Al(N(CH₃)₂)Cl₂/Ni₂Al₃(101̄1) (Al-terminated)
functional: optB88-vdW//rev-vdW-DF2
remark: the same calculation in rev-vdW-DF2 missed its lab check on binding energies
harmonic free energy of adsorption at 10 Pa and 200 °C: -1.56 eV
harmonic free energy of adsorption at 10 Pa and 300 °C: -1.27 eV
harmonic free energy of adsorption at 10 Pa and 400 °C: -0.99 eV

non-crystalline CaMgSi₂O₆, reaction Mg-O + NH3 → Mg-NH2 + H-O of one molecule with one Mg-O bond, at one 2.01 Å bond picked for a low transition state, with the attacked Mg bonded to 4 O, and the leaving O to 1 Si, 2 Mg and 1 Ca at angles of 87°, 113° and 126° to the bond
functional: r²SCAN on r²SCAN+rVV10 geometries
remark: barely checked against measurements; a learned potential made the glass; other bonds change too; probably about 0.2 eV too low, to judge by coupled cluster on molecules; the search is unsure in glasses with a metal
energy of the activated complex relative to the free gas and the bare glass: 1.15 eV
energy barrier relative to the most stable pre-reaction complex at the bond: 1.39 eV

interstitial Ni in amorphous LaAlO₃, charge state 0, averaged over cells
functional: r2SCAN
remark: a learned potential made the glass
Bader charge of nickel (Ni) at the saddle point of the diffusion hop: 0.32 e
transition-state total magnetic moment for migration: 0.0 μ_B
minimum Ni–neighbour separation at the saddle point of the migration path: 1.92 Å
distortion energy of the amorphous matrix at the saddle point for migration: 0.86 eV

hydroxylated rutile SnO₂(110) slab, 4.7 terminal OH and 4.7 μ-OH per nm², O atom (in C2H6GaO; bonded to H and Ga; accepting an H bond from O, donating an H bond to O) of the adsorbed product of the step O-GaEt2* + H2O → O-GaEt(OH)* + C2H6 (earlier: GaEt3 binds at O-H and loses Et as C2H6), coverage = 0.78/nm2
functional: r²SCAN+rVV10
remark: the product may have lower forms
oxygen–hydrogen bond length: 0.99 Å
oxygen–gallium bond length: 1.84 Å
H···A hydrogen-bond length (accepted from O): 1.39 Å
hydrogen-bond distance from the donated H to the O acceptor: 1.71 Å
height above the topmost non-hydrogen atom of the adsorbate-free surface: 1.1 Å

polar orthorhombic HfO₂ (space group Pca2_1) with 6.25% of the cations replaced by Ba and 6.25% by Mo, mechanically free, single SQS configuration Hf₂₈Ba₂Mo₂O₆₄, uniform polarization flip, spacer layers turn polar and polar layers turn into spacers
functional: HSE06 on r²SCAN+rVV10 geometries
remark: not checked against measurements
polarization switching barrier: 8.9 meV per formula unit

IrSi (iridium monosilicide) (Pnma), unsupported (101) film with a thickness of 1.25 nm, made, slab of 18 atomic planes cleaved to leave Ir 0.21 Å above the underlying Si plane on each face, conduction along [101̄] at 300 K
functional: PBEsol + non-self-consistent spin-orbit coupling on rescaled r²SCAN geometries
remark: not checked against measurements; functionals differ widely on its moments
Sharvin conductance per unit width with EF shifted by -0.2 eV: 5.31 G₀/nm
Sharvin conductance per unit width with EF shifted by -0.1 eV: 5.02 G₀/nm
Sharvin conductance per unit width with EF shifted by +0.1 eV: 4.33 G₀/nm
Sharvin conductance per unit width with EF shifted by +0.2 eV: 4.33 G₀/nm

amorphous InGaZnO4, reaction In-O + H2S → In-SH + H-O of one molecule with one In-O bond, at one 2.19 Å bond picked as typical, with the attacked In bonded to 6 O, and the leaving O to 4 In at angles of 108°, 112° and 139° to the bond, at the transition state
functional: r²SCAN+rVV10
remark: a learned potential made the glass; other bonds change too; the attacked bond doesn't fully break
Bader charge on In at the site of attack: 1.95 e
Bader charge on the leaving O atom: -1.26 e
AIM charge on the sulfur atom from the reactant molecule: -0.13 e
QTAIM charge of the transferred H atom: 0.13 e

a-In–Ga–Zn–O with cation ratio In:Ga:Zn = 5:1:3, O atom (bonded to 3 In and 1 Zn; 2.91 Å from the defect) at an O vacancy (charge +2; the missing O was bonded to 3 In and 1 Zn; nearest metals Zn at 2.1 Å, In at 2.5 Å, In at 2.6 Å, In at 2.8 Å and Zn at 3.1 Å)
functional: r2SCAN
remark: not checked against measurements; a learned potential made the glass; includes a lasting rearrangement of the glass; without the cell's charged background, about 0.2 eV higher per unit of positive charge; with the core hole its sign may differ
initial-state O 1s core-level binding energy shift relative to the O average in the defect-free film: 0.03 eV
initial-state ΔBE(O 1s) vs. the same atom without the defect: -0.01 eV